triclinic C11H16N4O2S [P-1]; r²SCAN+rVV10 shifted to the HSE06 gap; direct absorption edge (α = 1 μm⁻¹): 4.12 eV; theoretical absorption edge offset above Eg: 0.00 eV; direct absorption edge (α = 10 μm⁻¹): 4.15 eV; α at 589 nm (direct transitions only): 0.00 per μm; ideal solar conversion efficiency of a 0.5 micron thick PV cell without phonon-assisted absorption: 0.0 %
Ca3MgIn2 [Cmmm]; r²SCAN; cell volume per atom: 29.0 Å³/atom